Q: What does HSE06 give for a (010) slab of Al$_6$MoNb in No. 12 (thickness t = 9.7 Å)?
A: The density of states within about 0.2 eV of the Fermi level is 0.189 states/eV per atom, the spin polarisation near the Fermi level is -4.93 % and the largest spin moment on one atom is 0.206 μB.

Q: What does r²SCAN give for CuAu$_4$Pd$_3$ in No. 12?
A: The density of states within about 0.2 eV of the Fermi level is 0.346 states/eV per atom.

Task: estimate the EV93 result for Ti$_3$Se$_4$ in No. 12.
Answer: density of states within about 0.2 eV of the Fermi level 0.880 states/eV per atom

Task: estimate the HSE06 result for HfZr2NbN4 in P4/mmm.
Answer: density of states within about 0.2 eV of the Fermi level 0.304 states/eV per atom

Q: What does r2SCAN+SOC give for YRh2B2C in I4/mmm?
A: The density of states within about 0.2 eV of the Fermi level is 0.321 states/eV per atom.

Task: estimate the r²SCAN result for a (010) slab of Sn$_2$Pd$_5$ in No. 72 (thickness t = 12.5 Å) (remark: doubtful).
Answer: density of states within about 0.2 eV of the Fermi level 0.447 states/eV per atom

Task: estimate the HSE06 result for SnV$_4$C$_2$Se in No. 187.
Answer: density of states within about 0.2 eV of the Fermi level 0.447 states/eV per atom

Q: What does MS0 give for MoW$_5$ in No. 123?
A: The density of states within about 0.2 eV of the Fermi level is 0.487 states/eV per atom.

Task: estimate the r2SCAN+rVV10+SOC result for the (100) surface of La3GeN in P4/mbm (3.5 Å film).
Answer: density of states within about 0.2 eV of the Fermi level 1.455 states/eV per atom

Task: estimate the r²SCAN result for Zn$_4$Cu$_2$Y$_3$ in No. 12.
Answer: density of states within about 0.2 eV of the Fermi level 0.751 states/eV per atom

Q: What does r²SCAN give for a (010) slab of Sn$_4$Al$_2$Sr$_3$ in No. 12 (thickness t = 9.1 Å)?
A: The density of states within about 0.2 eV of the Fermi level is 0.294 states/eV per atom.

Q: What does WC give for a (110) slab of GaNi$_2$Si in No. 123 (thickness t = 3.9 Å)?
A: The density of states within about 0.2 eV of the Fermi level is 0.412 states/eV per atom.

Q: What does LDA (VWN) give for a (101) slab of Zn$_2$Rh$_3$Mo in No. 123 (thickness t = 10.9 Å)?
A: The density of states within about 0.2 eV of the Fermi level is 0.737 states/eV per atom.

Task: estimate the BEEF-vdW result for a (010) slab of Hf$_5$MgN$_6$ in No. 12 (thickness t = 14.2 Å).
Answer: density of states within about 0.2 eV of the Fermi level 0.365 states/eV per atom

Task: estimate the GGA-PBEsol result for a (010) slab of MoNb$_{11}$ in No. 65 (thickness t = 6.9 Å).
Answer: density of states within about 0.2 eV of the Fermi level 1.257 states/eV per atom

Q: What does OFR2 give for the (001) surface of Au5Sn4 in I4/m (8.1 Å film) (remark: doubtful)?
A: The density of states within about 0.2 eV of the Fermi level is 0.410 states/eV per atom.

Task: estimate the rVV10 result for Zr2TiSe3Te3 in Cm.
Answer: density of states within about 0.2 eV of the Fermi level 0.272 states/eV per atom, shear modulus (Hill average) 18.52 GPa, Young's modulus (Hill average) 46.39 GPa and Poisson's ratio (Hill average) 0.252

Q: What does GGA-PBEsol give for the (11-20) surface of PdAu3In3Sn3 in P3m1 (8.9 Å film) (remark: doubtful)?
A: The density of states within about 0.2 eV of the Fermi level is 0.460 states/eV per atom.

Q: What does HSE06 give for TaCs₂Br₂I₄ (110) in C2/m (d_slab = 12.9 Å)?
A: The density of states within about 0.2 eV of the Fermi level is 0.410 states/eV per atom.

Task: estimate the LDA result for a (10$\bar{1}$0) slab of Al$_3$PdMg$_3$Ge$_2$ in No. 189 (thickness t = 17.5 Å).
Answer: density of states within about 0.2 eV of the Fermi level 0.302 states/eV per atom

Task: estimate the WC result for PtRu in No. 129.
Answer: density of states within about 0.2 eV of the Fermi level 0.884 states/eV per atom and mean Fermi velocity 5.165 10⁵ m/s

Task: estimate the GGA-PBEsol result for a (110) slab of Rh$_2$NbCa in No. 123 (thickness t = 11.1 Å).
Answer: density of states within about 0.2 eV of the Fermi level 0.773 states/eV per atom

Task: estimate the GGA-PBEsol result for In8Se in I4/mmm.
Answer: density of states within about 0.2 eV of the Fermi level 0.457 states/eV per atom

Task: estimate the r2SCAN+SOC result for a (001) slab of B1 yttrium monosulfide (thickness t = 13.6 Å).
Answer: density of states within about 0.2 eV of the Fermi level 0.385 states/eV per atom

Task: estimate the GGA-PBEsol result for a (10$\bar{1}$0) slab of BiMg$_5$ (t$_{film}$ ≈ 8 Å, surface ∥ parent {11-20}_hex, Al replacing the outermost Mg) (remark: doubtful).
Answer: density of states within about 0.2 eV of the Fermi level 0.337 states/eV per atom

Task: estimate the GGA-PBEsol result for the (0001) surface of Sc2Pd2Sn in R-3m (4.9 Å film).
Answer: density of states within about 0.2 eV of the Fermi level 0.895 states/eV per atom

Q: What does rVV10 give for a two-dimensional (2D) nanosheet of 1T'-tungsten telluride in No. 11 (N = 3 layers)?
A: The density of states within about 0.2 eV of the Fermi level is 0.197 states/eV per atom.

Q: What does HSE06 give for the (100) surface of TaFe2Pt in I-4m2 (3.7 Å film)?
A: The density of states within about 0.2 eV of the Fermi level is 0.503 states/eV per atom, the spin polarisation near the Fermi level is -38.05 % and the largest spin moment on one atom is 3.260 μB.

Task: estimate the r²SCAN result for a (010) slab of Al$_2$Ti in No. 59 (thickness t = 5.6 Å).
Answer: density of states within about 0.2 eV of the Fermi level 0.884 states/eV per atom

Task: estimate the r2SCAN+rVV10 result for CrTa$_4$ in No. 87.
Answer: density of states within about 0.2 eV of the Fermi level 1.020 states/eV per atom

Q: What does vdW-DF2 give for the (010) surface of RuCo2Ni2Al5 in Amm2 (4.0 Å film)?
A: The density of states within about 0.2 eV of the Fermi level is 0.874 states/eV per atom, the spin polarisation near the Fermi level is -20.22 % and the largest spin moment on one atom is 1.130 μB.

Q: What does r²SCAN give for a (110) slab of Ni$_4$CoFe$_2$ in No. 139 (thickness t = 5.2 Å)?
A: The density of states within about 0.2 eV of the Fermi level is 0.926 states/eV per atom, the spin polarisation near the Fermi level is -68.67 % and the largest spin moment on one atom is 3.269 μB.